| Crystal | Symmetry | System | Theory | Remark | Result | measured |
|---|---|---|---|---|---|---|
| Fe2CoB2 | P4/mbm | - | DFT-r2SCAN | doubtful | C44 205.3 GPa; Poisson's ratio from the Hill-averaged bulk and shear moduli 0.231; longitudinal sound speed in the polycrystalline material 7.823 km s⁻¹; polycrystalline transverse sound velocity 4.626 km s⁻¹; elastic Debye temperature θ_D 742.7 K | - |
| Sc3C2 | P-3m1 | C-site S, on 1 of 14 sublattice sites | DFT-HSE06 | - | density of electronic states g(E) within roughly 0.4 eV on either side of the Fermi level 0.278 states/eV per atom | - |
| L12 TiPd3 | - | Ti-site Sb, on 1 of 8 sublattice sites | DFT-HSE06 | doubtful: the average over energy may be far from the value at the Fermi level itself, and can even change the other way | density of electronic states g(E) within roughly 0.4 eV on either side of the Fermi level 0.234 states/eV per atom | - |
| rubidium hexaiodopalladate(IV) | I4/m | (101)-oriented surface, slab thickness = 12.7 Å | BLYP | doubtful: it includes the strain energy of another functional's geometry | surface energy γ 0.0 J m⁻² | - |
| IrB3 | P-6m2 | (11-20) surface, 4.4 Å film | r2SCAN+D3(BJ)+SOC | - | E_vac − E_F 5.4 eV | - |
| HfPdGe | Cmc21 | - | DFT-HSE06 | - | calculated band gap E_g 0.0 eV | - |
| Bi6MoO12 | R-3 | O-site P (next to 2 Bi), on 1 of 24 sublattice sites | DFT-PBEsol | - | substitution energy 5.2 eV | - |
| cadmium monoxide | Fm-3m | - | HSE06+D3(BJ) | - | calculated band gap E_g 0.9 eV | optical gap 2.5 eV (direct) |